RPBE//r2SCAN+rVV10 run on NiCl₂ surface with (10-14) orientation, reaction Ni(dmpe)* + 2 Cl* → Ni vacancy + NiCl2(dmpe)(g) (dmpe = 1,2-bis(dimethylphosphino)ethane) at a top Ni atom (originally bonded to 5 Cl), lateral cell area of 1.44 nm² (remark: not checked against measurements; another spin state is close in energy) finished: desorption energy of the etch product = 0.06 eV
HSE06-D3(BJ)//r2SCAN+rVV10 with a ωB97M-V cluster correction run on α-cristobalite SiO2(101) with 4.9 single silanols per nm², etch step (*O)2Si(OH)2 + H2O(g) + NH3(g) → (*O)Si(OH)3 + *OH + NH3(g) (H2O breaking the Si-O back bond, with NH3 as the proton's relay; once the site has reacted with 1 H2O), 1.63 nm² cell (remark: r2SCAN+rVV10 missed its lab check on barriers; a higher saddle may lie on the way; the saddle covers only a later part of the step; the saddle covers only part of the step) finished: reverse barrier (from the adsorbed products) = 0.50 eV
rev-vdW-DF2 run on N_W in W(100) (site depth 4.6 Å), structural relaxation displaces nitrogen from the site (remark: this method missed its lab check on pure metals) finished: substitution energy (N taken from gaseous NH3 minus 3/2 H2, W returned to solid W) = 2.78 eV
optB88-vdW//rev-vdW-DF2 run on the reaction Me-amd* + NH3* → HMe-amd* + NH2* on Ni(111), HMe-amd: N,N'-dimethylacetamidine, Me-amd: N,N'-dimethylacetamidinate (remark: not checked against measurements) finished: reaction energy (each species adsorbed separately) = 0.36 eV
r2SCAN on r2SCAN+rVV10 geometries run on bare Mo(110), surface Mo atom (bonded to 10 Mo, and to 2 C of the adsorbate; 0.2 Å above the adsorbate-free surface's top heavy atom; one of 2 alike) beside intact adsorbed tricarbonyl(2,3-dimethylbutadiene)ruthenium, coverage 0.89 per nm² (remark: at best metastable, as a reacted form is lower) finished: Bader charge of Mo (ground state) = 0.49 e, Bader charge of Mo (with the core hole, counting its charge) = 0.03 e
HISS run on an O vacancy near the interface of Al2O3 on cation-terminated In0.5Ga0.5As(001), 0.0 Å into the amorphous Al2O3 from interface 2, the lower cation-terminated (001) face of In0.5Ga0.5As against Al2O3, at a site bonded to 1 Al + 1 Ga + 1 In, Fermi level at the VBM of In0.5Ga0.5As, against O2 molecules (remark: one site in one model; not converged with the cell's size; not checked against measurements) finished: formation energy (charge 0) = 3.43 eV
PBE0-D3(BJ) on r2SCAN+rVV10 geometries run on amorphous Hf2Si2O5N2, reaction Si-N + NH3 → Si-NH2 + H-N of one molecule with one Si-N bond, at one 1.78 Å bond picked for a low transition state, with the attacked Si bonded to 2 O and 2 N, and the leaving N to 1 Si and 3 Hf at angles of 98°, 112° and 136° to the bond (remark: not checked against measurements; a learned potential made the glass; other bonds change too; the search is unsure in glasses with a metal) finished: energy of the molecule beside the bond before it reacts (relative to the free gas and the empty glass) = -0.55 eV
LAK on r2SCAN geometries run on amorphous InGaZnO₄, Zn atom (neighbours O at 1.84, 1.87 and 1.96 Å; nearest metal Ga at 3.05 Å; 2.42 Å from the defect) at an O vacancy (charge +2; the missing O was bonded to 2 In and 1 Zn; nearest metals In at 1.9 Å, In at 2.3 Å, Zn at 2.4 Å, Ga at 3.4 Å and Ga at 3.5 Å) (remark: such values missed their lab check; a learned potential made the glass; includes a lasting rearrangement of the glass) finished: quadrupole coupling C_Q of ⁶⁷Zn = 53.0 MHz, field-gradient asymmetry η = 0.38